Simulation summary

amorphous HfO2 with 6.7 OH/nm², (cyclopentadienyl)tris(dimethylamido)hafnium adsorbed on a full inhibitor layer of pyrrole (bound by pyrrole + OH* → C4H4N* + H2O; 3.3 per nm²), less one molecule per cell,, simulation cell cross-section 1.19 nm²; rev-vdW-DF2//r2SCAN+rVV10 (remark: not checked against measurements; one patch of a glass that a learned potential made); molecular adsorption energy (negative if bound): -1.23 eV